{"compound": "uncovered (111) face of iridium", "system": "Cl atom (bonded to 3 Ir of the surface) of reacted SiCl2 (split into ClSi (on Ir) and Cl (on Ir)), areal coverage of 0.98 per square nanometer", "method": "r2SCAN+rVV10", "remark": "other products may be lower", "shortest adsorbate–surface Cl–Ir distance [Å]": 2.46, "longest Cl–Ir(surf) bond length [Å]": 2.50, "vertical distance above the highest heavy atom of the adsorbate-free surface [Å]": 1.9}